First-principles data

| compound | space group | method | result |
|---|---|---|---|
| Ba3Pt8Ga | R3m | r2SCAN meta-GGA | n(Ba 5p) per atom summed over filled states 5.9; barium 5p band centre (filled states only, Fermi level at zero) -13.14 eV; n(Pt 5d) per atom summed over filled states 9.1; platinum 5d band centre (filled states only, Fermi level at zero) -2.93 eV; n(Ga 4s) per atom summed over filled states 1.6; gallium 4s band centre (filled states only, Fermi level at zero) -5.46 eV |
| K3Tl2AgBr6 | C2/m | r2SCAN+rVV10 | n(K 3p) per atom summed over filled states 6.0; occupied K 3p band centre relative to the VBM -12.40 eV; n(Tl 6s) per atom summed over filled states 1.9; occupied Tl 6s band centre relative to the VBM -3.30 eV; n(Tl 6p) per atom summed over filled states 0.9; n(Ag 4d) per atom summed over filled states 10 |
| K2TlCeS4 | P2/m | r2SCAN+rVV10 | n(K 3p) per atom summed over filled states 6.0; potassium 3p band centre (filled states only, Fermi level at zero) -14.00 eV; n(Tl 6s) per atom summed over filled states 1.3; thallium 6s band centre (filled states only, Fermi level at zero) -6.34 eV; n(Tl 6p) per atom summed over filled states 1.4; n(Ce 5d) per atom summed over filled states 1.8 |
| 6H-BaTcO3 | P63/mmc | r2SCAN meta-GGA | n(Ba 5p) per atom summed over filled states 5.9; occupied Ba 5p band centre relative to the VBM -12.06 eV; n(Tc 4d) per atom summed over filled states 4.8; occupied Tc 4d band centre relative to the VBM -3.70 eV; n(O 2p) per atom summed over filled states 5.0; occupied O 2p band centre relative to the VBM -3.92 eV |
| NaTl3Np2S6 | C2/m | r2SCAN+rVV10 | n(S 3p) per atom summed over filled states 4.5; occupied S 3p band centre relative to the VBM -2.32 eV |
| Cs2PdH4F10 | P21/c | r2SCAN meta-GGA | n(Cs 5p) per atom summed over filled states 6.0; occupied Cs 5p band centre relative to the VBM -4.35 eV; n(Pd 4d) per atom summed over filled states 7.5; occupied Pd 4d band centre relative to the VBM -3.12 eV; n(H 1s) per atom summed over filled states 0.3; occupied H 1s band centre relative to the VBM -5.98 eV |
| MgMnP4O12 | C2/c | r2SCAN+U | n(Mn 3d) per atom summed over filled states 5.2; occupied Mn 3d band centre relative to the VBM -1.77 eV; n(P 3p) per atom summed over filled states 1.1; occupied P 3p band centre relative to the VBM -7.02 eV; n(O 2p) per atom summed over filled states 5.0; occupied O 2p band centre relative to the VBM -4.37 eV |
| Sc6NiRu5 | Immm | r2SCAN meta-GGA | n(Sc 3d) per atom summed over filled states 1.8; scandium 3d band centre (filled states only, Fermi level at zero) -1.86 eV; n(Ni 3d) per atom summed over filled states 8.9; nickel 3d band centre (filled states only, Fermi level at zero) -1.75 eV; n(Ru 4d) per atom summed over filled states 7.6; ruthenium 4d band centre (filled states only, Fermi level at zero) -1.73 eV |
| Am2O2Se | P-3m1 | r2SCAN meta-GGA | n(Am 6d) per atom summed over filled states 1.3; americium 6d band centre (filled states only, Fermi level at zero) -3.92 eV; n(Am 5f) per atom summed over filled states 6.3; americium 5f band centre (filled states only, Fermi level at zero) -0.95 eV; n(O 2p) per atom summed over filled states 4.7; oxygen 2p band centre (filled states only, Fermi level at zero) -4.12 eV |
| La2Cu3In5 | Ibam | r2SCAN meta-GGA | n(La 5d) per atom summed over filled states 2.2; lanthanum 5d band centre (filled states only, Fermi level at zero) -1.90 eV; n(La 4f) per atom summed over filled states 0.1; lanthanum 4f band centre (filled states only, Fermi level at zero) -1.41 eV; n(Cu 3d) per atom summed over filled states 9.7; copper 3d band centre (filled states only, Fermi level at zero) -3.03 eV |
| Te2SO7 | Pmn21 | r2SCAN+rVV10 | n(O 2p) per atom summed over filled states 4.9; occupied O 2p band centre relative to the VBM -3.17 eV |
| BiInS2 | R-3m | r2SCAN+rVV10 | n(S 3p) per atom summed over filled states 4.6; sulfur 3p band centre (filled states only, Fermi level at zero) -3.70 eV |